Computed values

r2SCAN meta-GGA run on TiNi₃Al₆ (Amm2) (remark: doubtful: the cell and its end members may not have kept one structure) finished: formation energy referenced to the I4/mmm phases of Ti₂Al₃ and Ni₂Al₃ = 69.74 meV atom⁻¹